tetragonal barium metatitanate (space group P4mm, no. 99), Cr-on-Ba substitution
functional: DFT-HSE06
remark: the perfect host is probably unstable at 0 K; a further charge may be stable; this method missed its lab check
lowest stable charge: 0.00 e

indium monophosphide (space group F4̄3m, no. 216), in shear on (001) along [110], other stresses relaxed
functional: DFT-r2SCAN
stiffness of the softest long-wavelength acoustic wave (at 28% shear strain): 6.4 GPa

zinc-blende SiGe (space group F-43m), vacancy of Ge next to a vacancy of Si, an ordered alloy, charge +1, spin 1/2, about Cs symmetry, nucleus: Si with 4 Ge at 2.40 to 2.41 Å, 3.92 Å from the atom with the most spin
functional: DD-PBE0 on HSE06 geometries
remark: the isotropic part lacks core polarization
isotropic ²⁹Si hyperfine coupling a: -22.9 MHz
axial ²⁹Si hyperfine coupling b (A∥ = a + 2b): -4.14 MHz

gaseous Cr(OH)2⁻, sextet, anion of: dihydroxochromium
functional: r2SCAN-D4//ωB97X-D3(BJ)
electronic energy of the quartet relative to the sextet: 0.40 eV

hexagonal indium mononitride, Zn-on-In substitution, charge -1, no free-carrier scattering, 1e20 defects/cm³, averaged over directions
functional: PBEsol (partly with r2SCAN force constants) + T-matrix and Boltzmann transport
remark: the same calculation in r2SCAN missed its lab check on dopants that give free carriers; the defect's scattering is probably a little low; the host's gap nearly or wholly closes in this functional
lattice thermal conductivity at 200 K: 128 W/(m K)
lattice thermal conductivity at 400 K: 61.3 W/(m K)
lattice thermal conductivity at 600 K: 39.3 W/(m K)

gallium monoarsenide (space group F4̄3m, no. 216), As vacancy at the extrinsic stacking fault on (111), charge +1, relative to its site in the bulk on the polar fault's lower-energy side
functional: PBEsol on rescaled r2SCAN geometries (VASP)
remark: not checked against measurements; uncertain by about 0.005 eV from the potential step across the fault
site energy (1.2 Å from the fault's middle towards the cation face, in cubic stacking): -0.034 eV
site energy (2.0 Å from the fault's middle towards the anion face, in hexagonal stacking): -0.049 eV

reaction Mo((CH3)3CN)2(N(CH3)2)2* + H* → Mo((CH3)3CN)2(N(CH3)2)* + HN(CH3)2* on Mo(110) precovered with 4.6 H per nm², 1.75 nm² cell
functional: harmonic transition-state theory on rev-vdW-DF2
remark: this method missed its lab check on clean surfaces' barriers; the barrier may be too low, as DFT didn't follow the whole path; DFT didn't follow the whole path; may be too fast, as any rise to the separated fragments isn't counted
log10 of the forward rate constant in s⁻¹ (200 °C, per site at unit coverages): -3.2
log10 of the forward rate constant in s⁻¹ (300 °C, per site at unit coverages): -0.2
log10 of the forward rate constant in s⁻¹ (400 °C, per site at unit coverages): 1.9

vapor-phase ligand metathesis of ZrF₄ with BH₃ giving ZrHF₃ and BH₂F
functional: PBE0-D3(BJ)//ωB97X-D3(BJ)
remark: not checked against measurements
reaction enthalpy at 298 K: 68.6 kJ/mol

a free-standing (011) film of 8 cation layers cut from polar orthorhombic (Pca21) HfO2, polar axis c, with 3 NH3 taken up on each face per 37 Å² cell
functional: PBEsol on r2SCAN+rVV10 geometries
remark: not checked against measurements; includes the effect of the field from its faces' net charge
excess energy per surface area (mean of both faces, relative to the crystal and free NH3 at 0 K): 0.424 J/m²
energy relative to the bulk monoclinic (P21/c) phase and free NH3 at 0 K: 182.7 meV per cation

bixbyite diindium trioxide, Ni-on-In substitution, S6-symmetric In site, charge +1, no free-carrier scattering, 1e20 defects/cm³
functional: r2SCAN + T-matrix and Boltzmann transport
remark: this method missed its lab check on dopants that give free carriers; the defect's scattering is probably a little low; the change in the bonds probably reaches beyond the atoms calculated
mean phonon-defect scattering rate from the force-constant change alone (0.5 THz): 0.021 ns⁻¹
mean phonon-defect scattering rate from the force-constant change alone (1 THz): 0.27 ns⁻¹
mean phonon-defect scattering rate from the force-constant change alone (1.5 THz): 1.2 ns⁻¹
mean phonon-defect scattering rate from the force-constant change alone (2 THz): 3.6 ns⁻¹
mean phonon-defect scattering rate from the force-constant change alone (3 THz): 27 ns⁻¹
mean phonon-defect scattering rate from the force-constant change alone (4 THz): 46 ns⁻¹

O-deficient, La-doped monoclinic ZrO₂ (P21/c), 12.5% of cation sites holding La and 3.12% of O sites empty for charge neutrality, clamped to the polar phase's (001) plane at -2% biaxial strain, in its own lowest orientation, one quasi-random Zr28La4O62 cell
functional: HSE06 on r2SCAN+rVV10 geometries
remark: not checked against measurements
calculated band gap (counting any defect levels): 5.19 eV

gas-phase ligand exchange SiH3N(CH3)2 + Al(C2H5)3 → SiH3CH2CH3 + Al(N(CH3)2)(C2H5)2
functional: PW6B95-D3(BJ)//ωB97X-D3(BJ)
remark: not checked against measurements
activation enthalpy at 298 K (from separated reactants, singlet path): -6.0 kJ/mol

reaction H2O* + O* → 2 OH* on Mo/N-terminated β-Mo2N(001)
functional: RPBE//rev-vdW-DF2
remark: not checked against measurements
reaction energy (each species adsorbed separately): -0.25 eV

splitting of the germanium–hydrogen bond of Ge(SiH₃)₂(OH)–H (a cluster mimicking SiGe) by solvent water, 3 further explicit waters, in pure water, direct path with no adduct
functional: PBE0-D3(BJ)/SMD//B3LYP-D4
remark: this method missed its lab check
Gibbs energy of the reactant complex relative to the separated reactants (25 °C): 9.9 kJ/mol
Gibbs energy of the transition state relative to the separated reactants (Ge-O forms, Ge-H breaks and 2 H transfers, 25 °C): 151.3 kJ/mol
Gibbs energy of the product complex relative to the separated reactants (25 °C): 10.1 kJ/mol

wurtzite-type Al₀.₇₅Sc₀.₂₅N containing 8.33 at.% substitutional arsenic on an anion basis, stress-free, one quasi-random Al36Sc12N44As4 cell
functional: r2SCAN+rVV10
remark: this method missed its lab check
optical permittivity perpendicular to c: 5.45
optical permittivity along c: 5.90

fluorinated bixbyite Y2O3(111), with 3.1 bridging F per nm², etch step *YF2 + *O + HF(g) + H2O(g) → *YF2-F + *O-H + H2O(g) (HF splitting its H-F bond over YF2 and O, with H2O as the proton's relay), 1.94 nm² cell
functional: ωB97M-V//r2SCAN+rVV10
remark: not checked against measurements; no saddle was found; the barrier from the intact adsorbed state is unknown
overall barrier (largest rise from any state to a later one, desorption included): 1.12 eV

gaseous As4, name: tetraarsenic
functional: ωB97X-D3(BJ)
Hirshfeld charge on each As atom: 0.00 e

a-Al₂O₃/a-InGaZn₄O₇ stack, O atom (bonded to 1 H at 0.96 Å, 1 Al at 1.90 Å and 1 In at 2.26 Å; bonded to the added H; 1.2 Å into the amorphous Al2O3 from the interface) at an O vacancy with added 2 H (charge +2; 0.1 Å into the amorphous Al2O3 from the interface) in a stack
functional: DFT-HSE06
remark: one small model of the interface; includes a wider rearrangement of the stack; atoms move off their sites
intrinsic-atomic-orbital (IAO) charge of O (ground state): -0.77 e

polar o-phase (Pca21) ZrO₂ (001) film with 2 layers of metal ions and vacuum on both sides, polar axis c, 1×2 cell, with 1 × (O²⁻ added on the positive face and O²⁻ taken off on the negative face) per 53 Å² cell, faces named by its polarization as cut
functional: r2SCAN on r2SCAN+rVV10 geometries
remark: not checked against measurements; the film left that phase as it relaxed, and what it became depends on the search; rough, as the bare film leaves this phase
energy change from the bare film (per pair of charges put on the faces, negative if favorable): 0.347 eV

wurtzite AlN (space group P63mc), Cr on Al's site, charge +1, 2 unpaired electrons
functional: DFT-PBEsol
on-site force constant of Cr (softest direction): 20.0 eV/Å²
on-site force constant of Cr (intermediate direction): 25.3 eV/Å²
on-site force constant of Cr (stiffest direction): 25.3 eV/Å²

gas-phase dissociation HfCl3(acac) → HfCl2(acac) + Cl, acac: acetylacetonato
functional: PBE0-D3(BJ)//ωB97X-D3(BJ)
remark: not checked against measurements
bond dissociation energy at 0 K: 4.21 eV

dissociation of an isolated OsS₃ molecule into OsS₂ and S⁻ upon capture of a free electron
functional: PBE0-D3(BJ)//ωB97X-D3(BJ)
remark: not checked against measurements
thermochemical threshold energy at 0 K: 2.78 eV

Al(N(CH3)2)3 adsorbed on Al/Rh-terminated RhAl(110) precovered with 12.4 F per nm², 1.77 nm² cell
functional: RPBE//rev-vdW-DF2
remark: the same calculation in rev-vdW-DF2 missed its lab check on clean surfaces; the surface itself rearranges; the layer rearranges into a higher form than its reference, and a lower one may exist; an adsorbed state may be short-lived; the layer has a lower arrangement that the search missed; may include a further rebuilding of the surface; it binds differently on the clean surface
change in adsorption energy from the clean surface (positive if weaker): 0.46 eV

uncovered (111) face of iridium, surface Ir atom (bonded to H and 9 Ir, and to Si of the adsorbate; 0.2 Å above the adsorbate-free surface's top heavy atom) beside the adsorbed product of the step SiH2Cl* → SiH2* + Cl* (earlier: SiH2Cl2 dissociates at its bond to Cl), coverage 0.98 per nm²
functional: r2SCAN+rVV10
remark: one H had left the Si atom beforehand, which the equation doesn't show; the product may have lower forms
bond length Ir-H: 1.59 Å
shortest bond length Ir-Ir: 2.66 Å
longest bond length Ir-Ir: 2.89 Å
bond length Ir-Si (to the adsorbate): 2.35 Å